disordered RuO2 layer on Ru(0001), with 3.8 OH per nm² (a model of ruthenium's native oxide) versus amorphous SiO2 with 4.1 OH per nm², initial uptake of HfCl4 with no inhibitor, P_prec = 10 Pa by transition-state theory on rev-vdW-DF2//r2SCAN+rVV10 (no better than guessing on published processes) (remark: this method missed its lab check on sticking probabilities; first steps on ideal surfaces, not a film's selectivity; one patch of a glass that a learned potential made; the slab has a lower form; this approach missed its lab check on selectivity; uptake on oxidised Ru may be too high) -> log10 of the uptake rate on oxidised Ru over that on SiO2 at 150 °C 0.1, log10 of the uptake rate on oxidised Ru over that on SiO2 at 250 °C 0.4, log10 of the uptake rate on oxidised Ru over that on SiO2 at 350 °C 0.1